Computed values

Crystal & System & Functional & Remark & Vertical rise of the escaping fragment at 13.3 fs [Å] & Vertical rise of the escaping fragment at 25.3 fs [Å] & Vertical rise of the escaping fragment at 40.3 fs [Å] & Vertical rise of the escaping fragment at 56.8 fs [Å] & Vertical rise of the escaping fragment at 74.8 fs [Å] & Vertical rise of the escaping fragment at 95.8 fs [Å] \\
\hline
hydroxylated monoclinic HfO2(001), with 7.6 bridging OH per nm², then modified (OH replaced by Cl: 1.9 per nm²) & recoil ejection of HfCl from the surface, kick along the outward normal to the group HfCl as a whole, which has 5 Hf-O bonds to the surface and whose Hf lies 2.25 Å below the highest atom, 1.06 nm² cell at 0 K, one trajectory after a recoil of 20.37 eV, the departing fragment being the kicked atoms with any ligands that hung on them, less any that have broken away & r2SCAN molecular dynamics & may be off, as the trajectory didn't conserve energy well & 0.56 & 1.02 & 1.54 & 2.04 & 2.52 & 3.02 \\